Calculated properties

When a neutral Ca-site vacancy (V$_{\mathrm{Ca}}$) in orthorhombic Ga$_2$Pt$_2$Ca$_3$ (#57) (8e (0.36, 0.61, 0.6), Ca-rich environment) is calculated with r2SCAN meta-GGA, the E$_{form}$ is 2.43 eV.
When a neutral Si-site vacancy (V$_{\mathrm{Si}}$) in tetragonal AuSrSi$_3$ (#107) (4b site (0, 0.5, 0.24), under Si-rich conditions) is calculated with r2SCAN meta-GGA, the E$_{form}$ is 0.37 eV.
When a neutral Te-site vacancy (V$_{\mathrm{Te}}$) in trigonal GeSiTe$_3$ (#162) (tellurium chemical potential at its upper limit) is calculated with r²SCAN+rVV10, the E$_{form}$ is 1.48 eV.
When a neutral La vacancy in LaAl3(BO3)4 (R32) (La-rich) is calculated with r2SCAN meta-GGA, the E$_{form}$ is 14.54 eV.
When a neutral C-site vacancy (V$_{\mathrm{C}}$) in orthorhombic BaCuCO$_3$F$_2$ (#57) (carbon chemical potential at its upper limit) is calculated with r2SCAN meta-GGA, the E$_{form}$ is 6.53 eV.
When a neutral Ge-site vacancy (V$_{\mathrm{Ge}}$) in cubic Sc$_2$Ca$_3$Ge$_3$O$_{12}$ (#230) (germanium chemical potential at its upper limit) is calculated with r2SCAN meta-GGA, the E$_{form}$ is 10.17 eV.
When a neutral S-site vacancy (V$_{\mathrm{S}}$) in orthorhombic CrNdS$_3$ (#62) (4c site (0.48, 0.25, 0.11), under S-rich conditions) is calculated with r2SCAN meta-GGA, the E$_{form}$ is 2.80 eV.
We ran r²SCAN+rVV10 on a neutral Te-site vacancy (V$_{\mathrm{Te}}$) in cubic Cd$_7$MgTe$_8$ (#216) (16e (0.62, 0.62, 0.62), Te-rich environment) and found that its E$_{form}$ is 2.86 eV.
When a neutral F-site vacancy (V$_{\mathrm{F}}$) in rhombohedral RhMgF$_6$ (#148) (fluorine chemical potential at its upper limit) is calculated with r2SCAN meta-GGA, the E$_{form}$ is 3.21 eV.
When a neutral F-site vacancy (V$_{\mathrm{F}}$) in tetragonal Zr$_2$AgBaF$_{11}$ (#88) (16f (0.07, 0.04, 0.17), under fluorine-rich growth conditions) is calculated with r2SCAN meta-GGA, the E$_{form}$ is 5.42 eV.
We ran r²SCAN+U on a neutral Ca-site vacancy (V$_{\mathrm{Ca}}$) in monoclinic CrCaF$_5$ (#15) (calcium chemical potential at its upper limit) and found that its E$_{form}$ is 11.57 eV.
We ran r2SCAN meta-GGA on a neutral O vacancy in Ca6SnO8 (Fm-3m) (site 24e at 0.22 0 0, O-rich) and found that its E$_{form}$ is 5.31 eV.
We ran r2SCAN meta-GGA on a neutral Ga-site vacancy (V$_{\mathrm{Ga}}$) in monoclinic Ga$_7$ScN$_8$ (#8) (lattice site 2a (0.5 0 0.0), μ_Ga at the Ga-rich limit) and found that its E$_{form}$ is 7.30 eV.
When a neutral Ni-site vacancy (V$_{\mathrm{Ni}}$) in monoclinic NiTa$_2$Se$_7$ (#12) (nickel chemical potential at its upper limit) is calculated with r²SCAN+rVV10, the E$_{form}$ is 1.91 eV.
We ran r2SCAN meta-GGA on a neutral Ru vacancy in ZrRuSb (F-43m) (Ru-rich) and found that its E$_{form}$ is 0.58 eV.
We ran r2SCAN meta-GGA on a neutral Ba-site vacancy (V$_{\mathrm{Ba}}$) in CeMg2Si2-type Pd$_2$BaAs$_2$ (barium chemical potential at its upper limit) and found that its E$_{form}$ is 4.35 eV.